Calculated properties

We ran DFT (PBEsol) on lead(II) zirconate (Amm2, no. 38) ((001) in-plane biaxial strain of +0.8%) and found that its hole conductivity effective mass (directional harmonic mean) is 0.586 m₀, its strain-induced change in total energy is 1.344 meV atom⁻¹ and its average in-plane normal stress (+ tensile, − compressive) is 2.059 GPa.
We ran vdW-DF-cx on CaCNP (R3m, no. 160) and found that its hole conductivity effective mass (directional harmonic mean) is 0.439 m₀.
When Ge3Si11 (Imm2) (at 6 GPa) is calculated with GFN1-xTB (tight binding) (remark: doubtful: the gap is so narrow that the bands may be inverted), the hole conductivity effective mass (directional harmonic mean) is 0.278 m₀.
When MgTiO3 (Pm-3m) is calculated with mBJ (remark: doubtful), the hole conductivity effective mass (directional harmonic mean) is 1.536 m₀.
When ZnCdSb2O7 (Imma, no. 74) is calculated with DFT (PBE), the hole conductivity effective mass (directional harmonic mean) is 3.027 m₀.
When Cd3ZnSe2Te2 (Cm, no. 8) is calculated with DFT (r2SCAN), the hole conductivity effective mass (directional harmonic mean) is 0.223 m₀.
We ran PBE+D3(BJ)+SOC on the sodium copper magnesium telluride NaCuMgTe2 (P-4m2, no. 115) and found that its hole conductivity effective mass (directional harmonic mean) is 0.301 m₀.
When the cadmium zinc telluride CdZn2Te3 (P3m1, no. 156) is calculated with PBE+D3, the hole conductivity effective mass (directional harmonic mean) is 0.180 m₀.
We ran DFT (PBEsol) on TiSi2O6 (C222, no. 21) (pressure: 12 GPa) (remark: doubtful) and found that its hole conductivity effective mass (directional harmonic mean) is 2.198 m₀.
We ran DFT (PBE) on the hafnium zirconium titanium oxide HfZrTi2O8 (Cmm2, no. 35) and found that its hole conductivity effective mass (directional harmonic mean) is 2.567 m₀.
When Ge3Si3N8 (Pm, no. 6) is calculated with DFT (PBEsol), the hole conductivity effective mass (directional harmonic mean) is 1.290 m₀.
We ran AM05 on θ-Al2O3 (C2/m) (+1.5% shear strain between [010] and [100]) and found that its hole conductivity effective mass (directional harmonic mean) is 3.760 m₀, its strain-induced change in total energy is 0.767 meV atom⁻¹ and its shear stress σs is 1.721 GPa.